First-principles data

At the r²SCAN-L level, Ag2Zn5Al (space group Pbam) (remark: doubtful: it includes the strain energy of another functional's geometry) shows a relative total energy (I4/mmm phase taken as zero) of -4.31 meV/atom.

At the HSE level, hcp In (space group P63/mmc) (remark: doubtful: it includes the strain energy of another functional's geometry) shows a relative total energy (I4/mmm phase taken as zero) of -1.39 meV/atom.

According to M06-SX, GaSe (space group F-43m) (remark: doubtful: it includes the strain energy of another functional's geometry) has a relative total energy (I4/mmm phase taken as zero) of 319.8 meV/atom.